Simulation summary

Formula, Space group, System, Method, Remark, Surface energy per unit area [J m⁻²]
MgSc2Se(11-20), R-3m, t_film = 5.4 Å, r²SCAN+D3(BJ)-ATM, -, 1.16
GaAlNAs(110), P222_1, t_film = 3.6 Å, HSE, doubtful: it includes the strain energy of another functional's geometry, 0.14
Ti4CoZn3, P4/mmm, "(110) surface, 4.3 Å film", r²SCAN, doubtful, 1.75
Ti2Co, I4/mmm, "(110) surface, 10.4 Å film", BLYP, doubtful: it includes the strain energy of another functional's geometry, 1.64
Cs2PuO2Cl4(001), C2/m, t_film = 17.7 Å, GGA-PBEsol, -, 0.06
tolovkite (IrSbS), P2_13, "(001)-oriented surface, t_film = 15.1 Å", PET-OMat-S (machine-learned potential), -, 1.05
CaGeO3 perovskite(001), Pnma, t_film = 7.9 Å, GGA-PBEsol, -, 1.21
SrMgAg5(100), I-4m2, t_film = 3.6 Å, MACE-MPA-0 (machine-learned potential), -, 0.75